Calculated properties

formula; space group; theory; result
Si4Se3S; C2; rVV10; "max. Γ phonon freq. (computed cell) 505.3 cm⁻¹; ΔE_mix vs. C2/m SiS and C2/m SiSe 1.623 meV atom⁻¹"
Au3TaS4; P-43m; PBEsol; "max. Γ phonon freq. (computed cell) 379.2 cm⁻¹; Hill-averaged Poisson ratio 0.285; polycrystalline longitudinal elastic wave velocity vl 3.069 km/s; transverse elastic wave velocity in the polycrystal 1.684 km/s; Debye temperature (elastic) 190.7 K"
VCr5Pd2; P-4m2; SevenNet-0 (machine-learned potential); "max. Γ phonon freq. (computed cell) 248.6 cm⁻¹; ΔE_mix vs. Pm-3n V3Pd and Pm-3n Cr3Pd -34.36 meV atom⁻¹"
Pd5PtPb14; I4mm; EAM (force field); max. Γ phonon freq. (computed cell) 124.7 cm⁻¹
Te3SeO8; C2; MACE-MPA-0 (machine-learned potential); max. Γ phonon freq. (computed cell) 744.0 cm⁻¹
Sc2TaNbO8; I-4; SevenNet-0 (machine-learned potential); max. Γ phonon freq. (computed cell) 767.7 cm⁻¹
Li3PSO3; Cm; MACE-MPA-0 (machine-learned potential); max. Γ phonon freq. (computed cell) 970.6 cm⁻¹
AlInGa2As4; P-42m; PET-MAD-S 1.6 (machine-learned potential); "max. Γ phonon freq. (computed cell) 342.5 cm⁻¹; ΔE_mix vs. P-43m AlGa3As4 and P-43m AlIn3As4 13.77 meV atom⁻¹"
AuAlSe2; I-42d; PET-OMAD-S (machine-learned potential); max. Γ phonon freq. (computed cell) 336.6 cm⁻¹
Er4Co4B3C; Fmmm; MACE-MPA-0 (machine-learned potential); max. Γ phonon freq. (computed cell) 889.0 cm⁻¹
Sr2Sc2Ag2Te3Se3; Amm2; PET-OMat-S+D3(BJ) (machine-learned potential); "max. Γ phonon freq. (computed cell) 223.6 cm⁻¹; ΔE_mix vs. Cmcm SrScAgTe3 and Cmcm SrScAgSe3 15.57 meV atom⁻¹"
LaYSi2O7; C2; BEEF-vdW; max. Γ phonon freq. (computed cell) 969.9 cm⁻¹